Formula	Symmetry	Case	Method	Remark	Result
CaPtAs	I41md	r2SCAN structure	GGA-PBEsol	-	ρ₀λ product along a (constant mean free path approximation) 19.2 ×10⁻¹⁶ Ω m²; ρ₀λ product along c (constant mean free path approximation) 47.6 ×10⁻¹⁶ Ω m²; ρ×λ figure of merit (constant mean free path, from the isotropic average of the conductivity tensor) 24.0 ×10⁻¹⁶ Ω m²
50% Zr-substituted monoclinic HfO₂, P21/c, with dopant layers occupying successive neighbouring cation planes perpendicular to c of the polar phase	-	no external stress, supercell composition Hf₁₆Zr₁₆O₆₄	r2SCAN+rVV10	not checked against measurements	ΔE vs. Pca2_1 -39.1 meV per formula unit
substitutional N at an inner S site in a freestanding TiS₃ monolayer	-	-	rev-vdW-DF2	-	favored charge state with the Fermi energy at the gap centre 0.00 e
Ti5Si3	P63/mcm	interstitial Ti, in an open site, not as a dumbbell, lowest such form found	r²SCAN	-	relaxation volume in a 144-site supercell 15.7 Å³; local magnetic moment on the Ti interstitial atom 0.95 μB
InGaZnO4	P2/m	Sn on In's site next to a vacancy of In, with its cations ordered, in its lowest form at each charge	DD-r2SCAN	not checked against measurements	relaxation volume ΔV_rel of the -2 charge state, Fermi energy at the valence band edge -1.5 Å³; relaxation volume in charge state -2 with the Fermi level at the conduction band minimum -8.8 Å³; rate of change of the formation energy with equibiaxial tensile strain in (001), charge -2, Fermi level at the top of the valence band 35 meV/%; dE_f/dε (uniaxial stress ∥ [100], tensile ε > 0, q = -2, E_F = E_VBM) 16 meV/%
(111) surface of TiN with a full oxygen overlayer where the next nitrogen layer would lie and hydrogen on every third oxygen atom	-	Hf atom (bonded to 4 F, and to O of the surface) of intact adsorbed HfF4, adsorption density 1.08 nm⁻²	RPBE ΔSCF on r2SCAN+rVV10 geometries	not checked against measurements; an idealized termination; less sure for a transition metal in a compound	XPS chemical shift of Hf 4f7/2 vs. Hf bonded to 4 F in HfF₄(g) (adsorbate-free surface work function added) -4.12 eV
CaSi2	R-3m	off-center Cl on Si's site, the 6c Si site whose nearest neighbor is Si at 2.43 Å	r²SCAN	it's magnetic in only some functionals; its electronic state is unsure	relaxation volume in a 192-site supercell 16.4 Å³; distance from the point-defect atom to the closest calcium atom 2.63 Å; displacement of the Cl defect atom from its site center 0.90 Å; net atomic charge of the Cl defect atom from Bader analysis -0.84 e
bare W(110) slab	-	reaction Hf(NMe2)4 → C8H23HfN4* + H* (by C-H scission; Hf(NMe2)4 = tetrakis(dimethylamido)hafnium) at a full inhibitor layer of pyridine (bound by pyridine → C5H4N* + ½ H2; 4.7 per nm²), A = 1.48 nm² per cell	rev-vdW-DF2//r2SCAN+rVV10	not checked against measurements; the inhibitors move aside, over an unknown barrier	E_TS − E(separated reactants) 1.77 eV; transition-state energy relative to the adsorbed state 2.34 eV; ΔE_TS, inhibited minus uninhibited surface, each at its best site 4.81 eV; reaction energy from the separated reactants to the adsorbed products 0.92 eV
neutral Ca atom interacting with a neutral Rb atom in vacuum	-	b = 0 trajectory on the lowest electronic state found, as a function of relative translational energy	scalar-relativistic LDA	not checked against measurements	internuclear separation at closest approach for E = 1000 eV 0.549 Å; internuclear separation at closest approach for E = 3000 eV 0.3783 Å
the gas-phase dissociative electron attachment e⁻ + Al(SH)2 → Al(SH)⁻ + SH	-	-	CCSD(T)//ωB97X-D3(BJ)	not checked against measurements	0 K thermochemical threshold energy 1.93 eV
interstitially incorporated hydrogen in a W(001)/Hf₀.₅Zr₀.₅O₂ (orthorhombic)/W(001) trilayer	-	3.0 Å into the electrode, measured from interface 1, 7.5×10¹³/cm²	GGA-PBEsol	one site in one model	Bader effective charge of the H atom (negative = electrons gained) -0.52 e
Ru (ruthenium metal)	P6₃/mmc	(0001)[1-100] shear loading, all other σ_ij = 0	r²SCAN	not checked against measurements	engineering shear strain at peak shear stress 12.2 %
clean (0001) facet of α-Al₂O₃	-	reaction Al* + iPrOH(g) → Al(OiPr)* + H* (on O) at a top Al atom (originally bonded to 3 O), surface area of 1.37 nm² per cell	ωB97M-V//r2SCAN+rVV10	not checked against measurements	ΔE_uptake of the ligand -1.87 eV
H_O in a-GaZnO (Ga:Zn = 1:5)	-	Fermi level at E_c, μ referenced to ½E[O₂] and ½E[H₂]	DD-PBE0	a learned potential made the glass; not checked against measurements; some of its traps are shallow in r2SCAN, and may ionise in a larger cell	site-to-site variation (standard deviation) of ΔH_f for the defect with charge -1 0.30 eV
a-GaZnO (Ga:Zn = 1:2)	-	Ga atom (bonded to 4 O; 3.73 Å from the defect) at an O vacancy holding one H (charge +1; as H on metal; the missing O was bonded to 2 Ga and 1 Zn; nearest metals Ga at 1.8 Å, Zn at 1.9 Å, Zn at 2.5 Å, Ga at 3.2 Å and Zn at 3.6 Å)	r²SCAN	such values missed their lab check; a learned potential made the glass; includes a lasting rearrangement of the glass	NQCC C_Q for Ga-71 11.4 MHz; η (EFG) 0.24
RhAl(001)/BaTiO₃(001)/RhAl(001) capacitor (P4mm film, Rh-terminated electrodes) under short-circuit boundary conditions	-	17 cation planes thick, ending in TiO2, CsCl-type RhAl strained to fit the film, abrupt single-domain model, at the interface that the polarization points toward	r2SCAN+rVV10	not checked against measurements; the electrode is strained by up to 5.7%	distance along the interface normal from the film's last cations to the 1st electrode layer 2.00 Å; Δz_buckling (first electrode layer) 0.00 Å; net Bader charge on the half of the electrode adjacent to the interface 0.36 e/nm²; average Bader charge of the film's outermost O atoms -1.19 e; furthest extent of the film's oxygen beyond its last cation layer towards the electrode -0.09 Å
bond scission of adsorbed SiHF₂ that gives SiHF* and F* on iridium (211)	-	-	optB88-vdW//rev-vdW-DF2	the same calculation in rev-vdW-DF2 missed its lab check	forward barrier E_a,fwd, referenced to the adsorbed reactant 1.01 eV
monoclinic HfO₂(001) with a bridging hydroxyl coverage of 7.6 OH/nm²	-	reaction O-H* + (O)2Hf(NMe2)2* → (O)3Hf(NMe2)* + HNMe2 (later ligand exchange; following O-H* + Hf(NMe2)4 → O-Hf(NMe2)3* + HNMe2 and then O-H* + O-Hf(NMe2)3* → (O)2Hf(NMe2)2* + HNMe2; the grafted Hf is bonded to three O of the surface), A = 1.06 nm² per surface cell	transition-state theory on rev-vdW-DF2//r2SCAN+rVV10	r2SCAN+rVV10 missed its lab check on barriers; may be largely strain	decadic logarithm of the kinetic constant for passing over the barrier, k in s⁻¹, at 100 °C 7.0; decadic logarithm of the kinetic constant for passing over the barrier, k in s⁻¹, at 200 °C 8.4; decadic logarithm of the kinetic constant for passing over the barrier, k in s⁻¹, at 300 °C 9.4; decadic logarithm of the kinetic constant for passing over the barrier, k in s⁻¹, at 400 °C 10.0
PF₃⁻ formation from Ir(CO)(PF₃) by gas-phase DEA with loss of neutral Ir(CO)	-	-	r2SCAN-D4//ωB97X-D3(BJ)	not checked against measurements	0 K thermochemical threshold energy 2.12 eV
amorphous phase of In-Ga-Zn-O with 1:2:1 cation stoichiometry	-	O atom (bonded to 2 Ga and 2 Zn; 2.99 Å from the defect) at interstitial H (charge -1; as a hydroxyl; nearest metals Ga at 2.5 Å, Ga at 2.6 Å, Ga at 2.9 Å, Ga at 3.0 Å and Zn at 3.2 Å)	HSE06 on r2SCAN geometries	such values missed their lab check; a learned potential made the glass; metals trap two of the electrons, and in HSE06 such forms are almost never as stable as charge +1	C_Q(¹⁷O) 3.20 MHz
amorphous In-Ga-Zn oxide (In:Ga:Zn = 5:1:3)	-	Zn atom (bonded to 5 O; 2.24 Å from the defect) at an O vacancy (charge +2; the missing O was bonded to 2 In and 1 Zn; nearest metals Zn at 2.2 Å, In at 2.3 Å, In at 2.7 Å, Zn at 3.2 Å and In at 3.3 Å)	LAK on r2SCAN geometries	such values missed their lab check; a learned potential made the glass	⁶⁷Zn NMR quadrupolar coupling parameter C_Q -23.5 MHz
cleavage of the OsF–F bond in gas-phase OsF₂	-	-	B2GP-PLYP-D3(BJ)//ωB97X-D3(BJ)	not checked against measurements; includes a large, rough spin-orbit shift	D_0 5.17 eV
P6_3mc GaN with a substitutional Ge_N concentration of 9.2×10²⁰ cm⁻³ (2.08% of N sites)	-	neutral dopants in a periodic supercell, undoped r2SCAN lattice parameters, without SOC	LAK on r2SCAN geometries	not checked against measurements; the valence band edge is ill-defined	calculated mean energy of the lowest minority-spin impurity band in the gap (above the valence band edge) 0.82 eV; calculated bottom of the lowest minority-spin impurity band in the gap (above the valence band edge) 0.79 eV; calculated top of the lowest minority-spin impurity band in the gap (above the valence band edge) 0.84 eV; degree of occupation of the lowest minority-spin impurity band in the forbidden gap 100 %; share on Ge of the lowest minority-spin impurity band in the gap 29 %; lowest minority-spin in-gap IB weight on Ge's neighbors 24 %
silicon-I	-	C_Si-Crᵢ pair, charge 0, Cs symmetry, local vibrational mode: the 2nd highest of 2 found about its light atoms	r²SCAN	further local modes may be missing	Δω_harm (¹²C→¹³C at defect C) -19.1 cm⁻¹